{"compound": "wurtzite CdS", "space_group": "P63mc", "method": "r²SCAN+rVV10", "r2SCAN Boltzmann-transport lattice thermal conductivity κl along the best-conducting direction at 300 K [W m-1 K-1]": 10.83}
{"compound": "NiCrO4", "space_group": "Cmcm", "method": "r2SCAN meta-GGA", "magnetic moment [μ_B/atom]": 0.00}
{"compound": "Sc10Ge3As3", "space_group": "P-62m", "method": "r2SCAN meta-GGA", "theoretical density [g/cm³]": 4.69, "decomposition energy ΔEd (compound minus competing phases) [meV/atom]": 3, "cohesion energy [eV atom⁻¹]": 4.85, "Fermi-level density of states [per eV per atom]": 0.64}
{"compound": "Sc5Pt4Hg", "space_group": "P4/mmm, tetragonal", "method": "r2SCAN meta-GGA", "heat of formation [eV atom⁻¹]": -1.14}
{"compound": "Rh2FeAl", "space_group": "Fm-3m", "method": "r2SCAN meta-GGA", "average volume per atom [A^3/atom]": 13.3}
{"compound": "Ca2Rh3Ga", "space_group": "R-3m, rhombohedral", "method": "r2SCAN meta-GGA", "magnetic moment [μ_B/atom]": 0.00}
{"compound": "Si2Se", "space_group": "Cmcm, orthorhombic", "system": "(0 1 0) facet", "method": "r²SCAN+D4", "valence band maximum below the vacuum level [eV]": 4.81}
{"compound": "ThSi2-type yttrium disilicide", "space_group": "I4_1/amd, tetragonal", "method": "r2SCAN meta-GGA", "heat of formation [eV atom⁻¹]": -0.57}
{"compound": "SrWN3", "space_group": "P2_1/c, monoclinic", "system": "temperature: 300, grain: 20", "method": "Boltzmann equation in r²SCAN+rVV10", "direction-averaged lattice contribution to the thermal conductivity at 300 K from Boltzmann transport theory at the r2SCAN level [W m-1 K-1]": 4.08, "lowest directional κL at 300 K (r2SCAN, phonon BTE) [W m-1 K-1]": 3.36, "κph anisotropy ratio (max/min, 300 K, r2SCAN-BTE)": 1.49, "average phonon broadening relative to mode frequency at 300 K from the BTE with the r2SCAN functional [%]": 1.99, "off-diagonal fraction κOD/κL at 300 K (BTE, r2SCAN) [%]": 6.05, "direction-averaged lattice thermal conductivity κL for 20 nm grains at 300 K from dispersion-corrected r2SCAN [W m-1 K-1]": 2.14}
{"compound": "Co2FeO4 (iron cobaltite)", "space_group": "Imma, orthorhombic", "system": "temperature: 300, grain: 50", "method": "Boltzmann equation in PET-OMat, on a structure that the potential relaxed and DFT didn't", "remark": "without scattering by spins", "mean LTC at 300 K (phonon Boltzmann equation, machine-learned force field) [W m-1 K-1]": 26.64, "lattice thermal conductivity along the most conductive direction at 300 K from the Boltzmann transport equation with a machine-learned potential [W m-1 K-1]": 27.22, "κL along the lowest-κ direction at 300 K (MLIP, BTE) [W m-1 K-1]": 26.00, "κL,max/κL,min at 300 K (MLIP, BTE)": 1.05, "isotopically pure mean κL at 300 K (MLIP, BTE) [W m-1 K-1]": 26.69, "κL along a at 300 K (MLIP, BTE) [W m-1 K-1]": 27.22}
{"compound": "corundum-type Mg4Ta2O9", "method": "the Bethe-Salpeter equation (on r²SCAN's bands, from G0W0's gap)", "computed energy of the lowest optically active exciton (with Eg from G0W0) [eV]": 5.86}
{"compound": "barium tetragermanate-type BaSi4O9", "space_group": "P321, trigonal", "system": "(02-21) facet", "method": "r2SCAN meta-GGA", "remark": "perhaps lowered by a distortion", "surface formation energy [J/m2]": 1.38}
{"compound": "LiZr3In4", "space_group": "I4/mmm, tetragonal", "method": "r²SCAN+rVV10", "average volume per atom [A^3/atom]": 21.2}
{"compound": "rock-salt radium selenide", "space_group": "Fm-3m, cubic", "method": "r²SCAN+rVV10", "shear modulus G [GPa]": 21, "elastic modulus [GPa]": 53}
{"compound": "CuNpS2", "space_group": "P2_1/c, monoclinic", "system": "(1 0 2) facet", "method": "r2SCAN meta-GGA", "valence band maximum below the vacuum level [eV]": 3.88}
{"compound": "Cu2HgSiS4", "space_group": "I-42m, tetragonal", "system": "(1 0 1) facet", "method": "r2SCAN meta-GGA", "surface formation energy [J/m2]": 0.46}
{"compound": "TiW2Re", "space_group": "F-43m, cubic", "method": "r2SCAN meta-GGA", "average volume per atom [A^3/atom]": 15.4}
{"compound": "Hf3ON", "space_group": "R3c", "method": "r2SCAN meta-GGA", "heat of formation [eV atom⁻¹]": -1.87}
{"compound": "In4GeBi2Te", "space_group": "I-42m, tetragonal", "method": "r2SCAN meta-GGA", "average volume per atom [A^3/atom]": 35.6}
{"compound": "Sc3InO2", "space_group": "Pmmn", "method": "r2SCAN meta-GGA", "average volume per atom [A^3/atom]": 18.0}
{"compound": "KNiIO6 (potassium nickel(IV) periodate)", "space_group": "P312, trigonal", "system": "temperature: 300, grain: 50", "method": "DFT (PBEsol)", "lattice thermal conductivity κl parallel to c at T = 300 K from Boltzmann transport calculations with the PBEsol functional [W m-1 K-1]": 1.26}
{"compound": "monoclinic CuMnO2", "method": "Meep, on r²SCAN+U with the gap of HSE06", "polarization extinction ratio (PER) of the wire grid at 365 nm [dB]": 7.7, "365 nm transmittance as a wire-grid polarizer [%]": 81}
{"compound": "Nb2CuSi2", "space_group": "Immm, orthorhombic", "method": "anisotropic Eliashberg theory in r²SCAN", "r2SCAN superconducting critical temperature from the anisotropic Eliashberg equations with any spin–orbit coupling (SOC) correction applied [K]": 0.3}
{"compound": "Sc2MgSi2", "space_group": "P4/mbm, tetragonal", "method": "r2SCAN meta-GGA", "computed band gap [eV]": 0.00}